First-principles data

DFT-r2SCAN gives an O atom (bonded to 2 In, 1 Ga and 1 Zn at 1.83 to 2.27 Å) in amorphous InGaZnO4 (cooled at 270 K/ps) (defect-free, quenched sample 6) (remark: such values missed their lab check; a learned potential made the glass) a ¹⁷O QCC (C_Q) of -1.54 MHz and a η_Q of 0.85.